With r²SCAN+rVV10, we obtain for Rb5AsS4Cl2 [#38] a distance between the nearest arsenic and sulfur atoms of 2.17 angstrom, a distance between the nearest rubidium and sulfur atoms of 3.21 angstrom and a distance between the nearest rubidium and chlorine atoms of 3.25 angstrom.